Computed values

Compound & Symmetry & Method & Result \\
\hline
Nb$_{2}$Co$_{3}$Rh$_{3}$ & Pmmm & r²SCAN & magnetisation 0.37 T; spin polarisation at Fermi level -74 % \\
Li$_{3}$CuAl$_{2}$O$_{6}$ & C2/m & r²SCAN & magnetic moment 0.00 μB/atom \\
BiNi2O4 & Fd-3m & r²SCAN+U & bulk modulus 158 GPa \\
Sr$_{3}$PtIn$_{3}$Ge$_{2}$ & P$\bar{6}$2m & r²SCAN & interband ε2 (0.5 eV) 16; interband ε2 (0.75 eV) 23; interband ε2 (1 eV) 20; interband ε2 (1.25 eV) 20; interband ε2 (1.5 eV) 30; interband ε2 (2 eV) 26 \\
Ba$_{2}$Zn$_{4}$InSn$_{3}$ & P$\bar{4}$m2 & r²SCAN & reflectance (450 nm) 59 %; reflectance (550 nm) 54 %; reflectance (633 nm) 51 %; reflectance (650 nm) 51 % \\
Ca4Pd4Sn3 & C2/c & r²SCAN & states at the Fermi level per eV per atom of its element (Ca 3d) 0.25; states at the Fermi level per eV per atom of its element (Pd 4d) 0.19; states at the Fermi level per eV per atom of its element (Sn 5s) 0.028; states at the Fermi level per eV per atom of its element (Sn 5p) 0.56 \\
GdMgPd & P-62m & r²SCAN & magnetisation 1.34 T; spin polarisation at Fermi level 19 % \\
C$_{16}$H$_{14}$N$_{2}$O$_{4}$Zn & P$\bar{1}$ & r²SCAN+rVV10 & elastic constant (C45) 0.7 GPa; elastic constant (C46) 0.3 GPa; elastic constant (C56) 0.3 GPa \\
Ta$_{3}$SeBr$_{7}$ & P3m1 & r²SCAN+rVV10 & hole mass (in the ab plane) 6.5 m_e; hole mass (along c) 6.6 m_e \\
RuIr$_{6}$Zn & P4/mmm & r²SCAN & interband ε2 (3 eV) 18; interband ε2 (5 eV) 7.5 \\
Sc$_{3}$Cu$_{2}$Ga & P$\bar{3}$m1 & r²SCAN & colour CIELAB (L*) 72; colour CIELAB (a*) 1; colour CIELAB (b*) 5; colour CIELAB (C*) 5 \\
LiV$_{6}$O$_{13}$ & C2/m & r²SCAN+U & mean Bader charge (Li) 0.92 e; mean Bader charge (V) 2.22 e; mean Bader charge (O) -1.10 e \\